Compound; Symmetry; Functional; Remark; Result
RbTl2In3Cl6; C2/m, #12; r2SCAN+rVV10; -; electron effective mass m* 0.46 m₀
Sr2AuSn; P4/mmm; DFT-r2SCAN; -; "ε″ (interband, 0.5 eV) 17; ε″ (interband, 0.75 eV) 30; ε″ (interband, 1 eV) 33; ε″ (interband, 1.25 eV) 27; ε″ (interband, 1.5 eV) 21; ε″ (interband, 2 eV) 9.0"
Mg2Cu4Zn3; C2/m, #12; DFT-r2SCAN; -; resistivity–mean free path product along the worst axis 10.5 ×10⁻¹⁶ Ω m²
Pd3AgB; Pm-3m, #221; DFT-r2SCAN; -; "reflectivity for light of wavelength 450 nm 60 %; reflectivity for light of wavelength 550 nm 67 %; reflectivity for light of wavelength 633 nm 66 %; reflectivity for light of wavelength 650 nm 65 %"
Sc3CoIn3Sn2; P-62m, #189; DFT-r2SCAN; metallic, and in good metals electrons carry most of the heat; "ratio of bulk to shear moduli (K/G) 1.70; longitudinal sound velocity 4.47 km s⁻¹; transverse speed of sound 2.57 km s⁻¹; Debye velocity 2.85 km s⁻¹; Debye temperature θD 305 K; minimum lattice thermal conductivity 0.69 W m-1 K-1"
MnNiCuIn; F-43m, #216; DFT-r2SCAN; -; "wavelength at the reflectance minimum 430 nm; reflectance at the dip 38 %"
VNiPt4; C2/m; DFT-r2SCAN; -; "V atomic magnetic moment μ(V) 0.79 μB; Ni atomic magnetic moment μ(Ni) 0.79 μB"
MnCl2·H2O; Pnma; r2SCAN+U+rVV10 shifted to the HSE06 gap; -; "energy at which direct absorption first reaches 1 per micrometre 5.67 eV; computed optical absorption onset relative to Eg 0.77 eV; energy at which direct absorption first reaches 10 per micrometre 6.73 eV; coefficient of direct absorption for 589 nm light 0.00 per μm; theoretical maximum power conversion efficiency of a 0.5 μm thick solar cell from direct absorption 0.0 %"